First-principles data

Within MACE-MPA-0 (machine-learned potential), P replacing Ge (PGe) (site 2 of 7) in Sn$_2$Si$_5$Ge$_7$ (space group #1) (1-in-14 replacement) is found to have a substitutional energy of -0.37 eV.
Bi replacing Sb (BiSb) in magnesium rhodium nickel antimonide (Mg$_2$RhNiSb$_2$) (space group #15) (1-in-8 replacement) was studied in PBEsol, where its substitutional energy equals 0.60 eV.
Within HSE06, Rb_{Ba} in barium nickelate (BaNiO3) (space group P63mc) (1 of 6 replaced) (remark: doubtful: it includes the strain energy of another functional's geometry) is found to have a substitutional energy of 5.89 eV.
W substituting for Ti (site 2 of 2) in TiTaC2 (space group P2/m) (1 in 6) was studied in PET-OMat-S (machine-learned potential), where its substitutional energy equals 2.08 eV.